Simulation summary

B3 AlSb, Ta interstitial / HSE06 (remark: a lower state may be missing; spin-orbit coupling matters here, and is left out; less sure for a partly filled d or f shell; this method missed its lab check) / E(+2/+1) - E_VBM: 0.64 eV / E_CBM - E(+2/+1): 1.12 eV / E(+1/0) - E_VBM: 1.04 eV / E_CBM - E(+1/0): 0.71 eV / E(0/-1) - E_VBM: 1.41 eV / E_CBM - E(0/-1): 0.34 eV
B-Nb2O5 (space group C2/c), Ru on Nb's site / DD-RSH-CAM (remark: less sure for a partly filled d or f shell; a charge may not be stable) / E(+3/+2) - E_VBM: 0.10 eV / E_CBM - E(+3/+2): 4.87 eV / E(+2/+1) - E_VBM: 1.56 eV / E_CBM - E(+2/+1): 3.41 eV / E(+1/0) - E_VBM: 1.69 eV / E_CBM - E(+1/0): 3.28 eV
cristobalite-like GeSe2 (space group I-42d, No. 122), Mg interstitial / HSE06 (remark: a lower state may be missing; the host's gap may be too narrow; this method missed its lab check) / E(+2/0) - E_VBM: 1.49 eV / E_CBM - E(+2/0): 0.99 eV
O adsorbed on free-standing single-layer 2H-MoTe2 / r2SCAN+rVV10 + SOC (remark: the same atoms are lower as another defect; such values missed their lab check) / E(0/-1) - E_VBM: 1.23 eV / E_CBM - E(0/-1): -0.20 eV / charge-state transition energy E(0/-1) on the absolute vacuum scale: -3.71 eV
Sb_Ga in free-standing monolayer GaTe / HSE06 (remark: such values missed their lab check) / E(+1/0) - E_VBM: 0.56 eV / E_CBM - E(+1/0): 1.62 eV / charge-state transition energy E(+1/0) on the absolute vacuum scale: -5.17 eV / E(0/-1) - E_VBM: 1.99 eV / E_CBM - E(0/-1): 0.18 eV / charge-state transition energy E(0/-1) on the absolute vacuum scale: -3.74 eV
nitrogen incorporated in place of oxygen in an amorphous oxide of In, Ga and Zn in the atomic ratio 2:1:2, where the removed O had bonds to Ga (1.94 Å), Zn (1.98 and 1.99 Å) and In (2.22 Å) / r2SCAN (remark: a learned potential made the glass; not checked against measurements, and a related check on crystals missed; one site in one model; includes a lasting rearrangement of the glass) / E(+1/-1) - E_VBM: 0.79 eV
B4C (space group Cm, No. 8), P interstitial / HSE06 (remark: a lower state may be missing; the host's gap may be too narrow; this method missed its lab check) / E(+3/+2) - E_VBM: 0.65 eV / E_CBM - E(+3/+2): 3.14 eV / E(0/-1) - E_VBM: 1.93 eV / E_CBM - E(0/-1): 1.87 eV / E(-1/-3) - E_VBM: 3.48 eV / E_CBM - E(-1/-3): 0.31 eV
β-Ga2O3 (space group C2/m, No. 12), Cu substituting for Ga, Ga site, CN = 6 (O), d_avg = 2.00 Å, M = 3 μB (q = +1), 2 μB (q = 0) / HSE06 / E(+1/0) - E_VBM: 0.32 eV / E_CBM - E(+1/0): 3.88 eV
HfZrO4 (space group Pc, No. 7), Cu substituting for Hf, atomically ordered alloy, global-minimum geometry for each charge state q / HSE06 (remark: not checked against measurements) / E(-1/-2) - E_VBM: 1.42 eV / pressure coefficient of ε(-1/-2) − E_V: 17 meV/GPa / d(E_C − E_T)/dp, -1/-2 level: -6 meV/GPa
W_Se adjacent to V_Se in the same Se plane, free-standing 2H-WSe2 single layer / dielectric-dependent range-separated hybrid r2SCAN (remark: such values missed their lab check) / E(0/-1) - E_VBM: 1.84 eV / E_CBM - E(0/-1): 0.73 eV / charge-state transition energy E(0/-1) on the absolute vacuum scale: -3.92 eV
monoclinic HfO2 (space group P21/c, No. 14), N substituting for O, O site, CN = 3 (Hf), d_avg = 2.08 Å, M = 0 μB (q = +5), 1 μB (q = +4) / HSE06 (remark: it has rearranged away from the named sites; an unsure charge correction; the host itself traps this carrier about as well) / E(+5/+4) - E_VBM: 0.54 eV / E_CBM - E(+5/+4): 5.18 eV
α-quartz GeO2 (space group P3121), Zr on Ge's site / HSE06 (remark: less sure for a partly filled d or f shell; the carriers may be the host's own; a charge may not be stable; the host's gap may be too narrow) / E(+2/0) - E_VBM: 0.72 eV / E_CBM - E(+2/0): 5.14 eV
α-quartz SiO2, complex formed by Mg substituting for Si and Sn substituting for Si, net magnetization 1 μB (q = +1), 0 μB (q = 0) / HISS (remark: it has rearranged away from the named sites; the same atoms are lower as another defect; this method missed its lab check) / E(+1/0) - E_VBM: 2.18 eV / E_CBM - E(+1/0): 6.79 eV
CaF2 (space group Fm-3m), S on F's site / DD-RSH-CAM (remark: the host's gap may be too wide; this method missed its lab check) / E(+3/+1) - E_VBM: 5.32 eV / E_CBM - E(+3/+1): 8.02 eV / E(+1/0) - E_VBM: 6.58 eV / E_CBM - E(+1/0): 6.76 eV / E(0/-1) - E_VBM: 7.58 eV / E_CBM - E(0/-1): 5.76 eV
4H-SiC, Si-site vacancy, lowest-energy configuration for each charge state / DD-r2SCAN (remark: its two charges lie on unlike sites or axes; not checked against measurements) / E(-1/-2) - E_VBM: 2.60 eV / pressure coefficient of ε(-1/-2) − E_V: 7 meV/GPa / d(E_C − E_T)/dp, -1/-2 level: -4 meV/GPa
GaAl7N8 (space group Cm, No. 8), B interstitial, chemically ordered alloy / G₀W₀@r2SCAN + r2SCAN relaxation energies (remark: a lower state may be missing; an unsure finite-size correction; the host's gap may be too narrow; not converged with the cell's size; not checked against measurements) / E(+3/+2) - E_VBM: 2.73 eV
rhombohedral BaTiO3, Al interstitial / DD-RSH-CAM (remark: a lower state may be missing; this method missed its lab check) / E(+3/+2) - E_VBM: 3.67 eV / E_CBM - E(+3/+2): 1.63 eV
rutile (TiO2), Li interstitial / DD-RSH-CAM (remark: a lower state may be missing; this method missed its lab check) / E(+1/0) - E_VBM: 3.45 eV / E_CBM - E(+1/0): 0.64 eV
ZrO2 (space group Pca21), Li on Zr's site / r2SCAN with HSE06 band edges (remark: the host's gap may be too narrow; the carriers probably lie mostly on the host's atoms) / E(-1/-3) - E_VBM: 1.61 eV / E_CBM - E(-1/-3): 3.89 eV
2V_S (adjacent, on opposite sides of the layer) in free-standing monolayer 1T-ZrS2 / HSE06 (remark: a shallow level, mostly set by the cell's size; depends on the cell's size; such values missed their lab check) / E(+2/+1) - E_VBM: 1.47 eV / E_CBM - E(+2/+1): 0.59 eV / charge-state transition energy E(+2/+1) on the absolute vacuum scale: -5.64 eV
tungstenite (WS2) (space group P63/mmc, No. 194), C interstitial / DD-RSH-CAM (remark: a lower state may be missing; this method missed its lab check) / E(0/-1) - E_VBM: 0.72 eV / E_CBM - E(0/-1): 0.90 eV / E(-1/-2) - E_VBM: 1.22 eV / E_CBM - E(-1/-2): 0.40 eV
cubic InP (space group F-43m, No. 216), Cl substituting for P / DD-RSH-CAM / E(+2/0) - E_VBM: 1.35 eV / E_CBM - E(+2/0): 0.10 eV
α-Al2O3, W substituting for Al / G₀W₀@r2SCAN + r2SCAN relaxation energies (remark: spin-orbit coupling matters here, and is left out; less sure for a partly filled d or f shell; an unsure finite-size correction; the host's gap may be too narrow; not converged with the cell's size; not checked against measurements) / E(+3/+2) - E_VBM: 2.95 eV
zinc-blende BP (space group F-43m), interstitial Cl / r2SCAN with HSE06 band edges (remark: a lower state may be missing) / E(+1/0) - E_VBM: 1.37 eV / E_CBM - E(+1/0): 0.59 eV
single In interstitial in amorphous SiOₓ, x = 1.5, average of the lowest-energy sites of the cells / r2SCAN (remark: not checked against measurements; the glass is a bond-switching model) / E(+1/0) - E_VBM: 2.06 eV
an extra Be atom in amorphous SiO2, mean over cells' lowest sites / r2SCAN (remark: not checked against measurements; a learned potential made the glass) / E(+2/0) - E_VBM: 2.77 eV
zinc-blende GaAs (space group F-43m), interstitial Co / DD-RSH-CAM (remark: a lower state may be missing; spin-orbit coupling matters here, and is left out; less sure for a partly filled d or f shell; a charge may not be stable; this method missed its lab check) / E(+2/+1) - E_VBM: 0.28 eV / E_CBM - E(+2/+1): 1.29 eV
ferroelectric LiNbO3 (space group R3c, No. 161), Ru substituting for Li / HSE06 (remark: less sure for a partly filled d or f shell; the carriers may be the host's own; a charge may not be stable; the host's gap is unsure) / E(+6/+5) - E_VBM: 0.46 eV / E_CBM - E(+6/+5): 4.77 eV
Ti_Hf point defect in suspended monolayer 1T-HfS2 / rev-vdW-DF2 (remark: such values missed their lab check) / E(-1/-2) - E_VBM: 1.77 eV / E_CBM - E(-1/-2): -0.54 eV / charge-state transition energy E(-1/-2) on the absolute vacuum scale: -4.75 eV
NO on Se's site in free-standing monolayer 2H-MoSe2 / dielectric-dependent range-separated hybrid r2SCAN (remark: the same atoms are lower as another defect; such values missed their lab check) / E(+1/0) - E_VBM: 0.33 eV / E_CBM - E(+1/0): 2.10 eV / charge-state transition energy E(+1/0) on the absolute vacuum scale: -5.65 eV / E(0/-1) - E_VBM: 1.35 eV / E_CBM - E(0/-1): 1.09 eV / charge-state transition energy E(0/-1) on the absolute vacuum scale: -4.64 eV
InAl7N8 (space group Cm), interstitial P, an ordered alloy / r2SCAN with HSE06 band edges (remark: a lower state may be missing; the guest may have taken a host atom's site; an unsure finite-size correction; the host's gap may be too narrow) / E(+5/+3) - E_VBM: 1.31 eV / E_CBM - E(+5/+3): 3.22 eV
Si2ON2 (space group Cmc21, No. 36), Ca substituting for Si / HSE06 (remark: the host's gap may be too narrow) / E(-1/-2) - E_VBM: 2.29 eV / E_CBM - E(-1/-2): 4.31 eV